## O₈Ti₃Zr (Immm), +2% biaxial strain in the (001) plane
rigid-ion Morse (force field) results
elastic strain energy: 14.85 meV atom⁻¹
⟨σ∥⟩ (tension positive): 10.30 GPa

## AlB₅GaInN₈ (Pm), -2.25% biaxial strain in the (001) plane, other dimensions held
PET-OMAD-S (machine-learned potential) results
elastic strain energy: 15.30 meV atom⁻¹
⟨σ∥⟩ (tension positive): -14.15 GPa